DFT results

We ran RPBE on Ru impurity at the Sigma 3 (112) symmetric tilt boundary about [1-10] in bcc Mo (solute coverage of one atom per 0.73 nm²) (remark: only its sign in r2SCAN was checked against measurements) and found that its effect of solute on work of separation, per solute atom, Rice-Wang (positive = cohesion-enhancing, negative = embrittling), ground-state solute site on either fracture surface is -0.32 eV.